DFT results

Ta4ReWMn2 in Pmm2, #25
functional: DFT-LDA
remark: doubtful: it includes the strain energy of another functional's geometry
formation energy from the elements: -0.20 eV/atom

ReAlSi in P4/nmm, #129
functional: PET-OMAD-S (machine-learned potential)
formation energy from the elements: -0.51 eV/atom

Pd2Ga3 in P-3m1, #164
functional: SOGGA
remark: doubtful: it includes the strain energy of another functional's geometry
formation energy from the elements: -0.57 eV/atom

Fe4MnCoPt4Ni2 in P4mm, 2 + 2 superlattice
functional: HSE06 hybrid DFT
remark: doubtful: it includes the strain energy of another functional's geometry
formation energy from the elements: -0.37 eV/atom

FePtAuCu in I-4m2, #119
functional: MS1
formation energy from the elements: -0.17 eV/atom

Zn2SnGeAs4 in Pc, #7, (2+2) SL
functional: r2SCAN meta-GGA
remark: doubtful: a label or description may not fit the structure that was computed
formation energy from the elements: -0.24 eV/atom

Ca2Cu2AsSb in Pmma
functional: rMS-RPBEl
remark: doubtful: it includes the strain energy of another functional's geometry
formation energy from the elements: -0.72 eV/atom

MgCdGe2P4 in R3m, 2 + 2 superlattice
functional: AM05
remark: doubtful: it includes the strain energy of another functional's geometry
formation energy from the elements: -0.02 eV/atom

BaSr2TeSeS in P1, #1, (1+1) SL
functional: HSE06 hybrid DFT
formation energy from the elements: -2.15 eV/atom

Ti2Ir2SiGe in Pmn21, #31
functional: DFT (PBEsol)
formation energy from the elements: -0.90 eV/atom

Ge2Po2TeS in P-1, #2, (2+2) SL
functional: OFR2
remark: doubtful: it includes the strain energy of another functional's geometry
formation energy from the elements: -0.01 eV/atom

KZrO3 in C2/m, #12
functional: LAK
remark: doubtful: it includes the strain energy of another functional's geometry
formation energy from the elements: -2.82 eV/atom